DFT results

According to GGA-PBEsol, intermetallic NbTiMo2 (space group F-43m) has an average DOS within approximately ±0.2 eV of the Fermi level of 1.044 states/eV per atom, a mean carrier speed at the Fermi energy of 5.333 10⁵ m/s, a G_VRH of 59.12 GPa, a modulus of elasticity (Hill average) of 162.1 GPa, an elastic tensor component C11 of 326.6 GPa and an elastic tensor component C12 of 151.5 GPa.

At the MS-PBEl level, SrAuP (space group P-6m2) shows an average DOS within approximately ±0.2 eV of the Fermi level of 0.277 states/eV per atom and a mean carrier speed at the Fermi energy of 3.916 10⁵ m/s.

According to HSE, intermetallic Sc3RhAl3Sn2 (space group P-62m) has an average DOS within approximately ±0.2 eV of the Fermi level of 0.250 states/eV per atom.

At the MS2 level, La2AuZnSi2 (lanthanum gold zinc silicide) (space group P-6m2) shows an average DOS within approximately ±0.2 eV of the Fermi level of 0.810 states/eV per atom.

At the WC level, Ta2ZrV2N5 (tantalum zirconium vanadium nitride) (space group P3m1) shows an average DOS within approximately ±0.2 eV of the Fermi level of 0.261 states/eV per atom.

At the HSE level, intermetallic HfTi4Mn (space group C2/m) (-3.6% biaxial (001) strain at constant perpendicular cell length) shows an average DOS within approximately ±0.2 eV of the Fermi level of 0.447 states/eV per atom, a ΔE vs. the undeformed cell of 49.53 meV/atom and a half-trace of the in-plane stress tensor (compression negative) of -14.20 GPa.

According to r²SCAN, Ti6Ga2C (titanium gallium carbide) (space group P-62m) has an average DOS within approximately ±0.2 eV of the Fermi level of 0.597 states/eV per atom.

According to r²SCAN, intermetallic Fe2Pd2Al (space group R-3m) (lattice fixed to that of Fe2Co2Al) has an average DOS within approximately ±0.2 eV of the Fermi level of 0.591 states/eV per atom, a spin polarization around the Fermi energy of -49.08 % and a largest atomic spin magnetic moment of 2.753 μB.